Simulation summary

CaY2S4 (Pnma), zirconium at the yttrium position, site 4c at 0.35 0.25 0.3 by DD-RSH-CAM (remark: further charges may be stable) -> (0/+) donor level above the valence band 2.62 eV, (0/+) donor level below the conduction band 0.36 eV
Ba3LaTe4 (Cmmm), (010) surface, ending in Te over 2 Ba by r²SCAN+rVV10 -> work function Φ 2.2 eV
magnesium pyrovanadate (P-1), fluorine at the oxygen position, site 2i at 0.13 0.46 0.79, in the growth that favours it most by r²SCAN with HSE06 band edges -> defect formation energy E^f for a mid-gap Fermi level -0.28 eV
ZnCN2 (I-42d), Zn migration by the interstitial mechanism, charge: 2, path: the easiest by r²SCAN on a learned potential's paths -> migration energy barrier 0.09 eV
beta-gallium(III) selenide by r2SCAN -> nearest-neighbour Ga–Se distance 2.34 Å
ScZrIn2 (P4/mmm), (100) slab, terminated by 2 In, with ScZr beneath by r2SCAN -> work function Φ 4.2 eV
AgAlTeSe (I212121), Se vacancy, in the growth that favours it most by r²SCAN+rVV10 with HSE06 band edges -> defect formation energy E^f for a mid-gap Fermi level 1.84 eV
Ag2VO2(AsO4) (P-1), As vacancy by r²SCAN with HSE06 band edges (remark: further charges may be stable) -> unpaired electron number in the q = +1 state 0.00, unpaired electron number in the q = 0 state 1, unpaired electron number in the q = -1 state 2, unpaired electron number in the q = -2 state 1, unpaired electron number in the q = -3 state 2, unpaired electron number in the q = -4 state 1
CdSnAsP (R3m), (01-12) slab, terminated by half a layer of Cd, with Sn beneath by r²SCAN+rVV10 -> work function Φ 4.1 eV
BaCu6Ge2S8 (Pbcm), sulfur monovacancy, site 4d at 0.42 0.77 0.25 by r²SCAN with HSE06 band edges (remark: further charges may be stable) -> (2−/0) transition level above the valence band 1.83 eV, (2−/0) transition level below the conduction band 0.26 eV
ZnN4H8Te (P21), (001) surface, ending in H over H (out of HTe), NH (out of N2H3), N, half a plane of H, NH2 (out of N2H3), H, Te (out of HTe) and Zn, from the bulk band edges by HSE06 -> CBM depth below vacuum 0.6 eV
apatite-type Ba10(PO4)6S, (01-11) slab, O-terminated, with Ba, O, O, PO, Ba, O, Ba, O, P and BaO3 beneath, from the bulk band edges by r2SCAN -> IP 4.2 eV
K3AuO (Pm-3m), (100) surface, ending in half a plane of KAu over K2O, from the bulk band edges by r²SCAN+rVV10 -> IP 2.7 eV
YFe2Al10 (Cmcm), isolated Sn impurity by r2SCAN (remark: it replaces Al) -> heat of solution ΔH_sol at the solubility limit 0.79 eV, volume change 6.8 Å³ per solute atom
Nb2MoO8 (P1), nitrogen at the oxygen position, site 1a at 0.24 0.58 0.63 by r²SCAN with HSE06 band edges (remark: further charges may be stable) -> full width at half maximum of the emission band at 300 K for electron capture at charge 0 0.70 eV
Bi4Se3S3 (Pmc21), hydrogen at an interstitial site by HSE06 (remark: further charges may be stable) -> (−/+) transition level above the valence band 1.59 eV, (−/+) transition level below the conduction band 0.09 eV